Simulation summary

r2SCAN run on Al4GaSb5 (#160) (remark: without LO-TO splitting) finished: top optical phonon = 331 cm-1